First-principles data

According to DFT (PBEsol), iridium platinum germanide (IrPtGe2) (Pmn21) ((001) biaxial strain, ε = +1.6%) has a density of states within about 0.2 eV of the Fermi level of 0.164 states/eV per atom, an energy relative to the unstrained cell of 7.266 meV/atom and a mean in-plane stress, positive in tension of 4.628 GPa.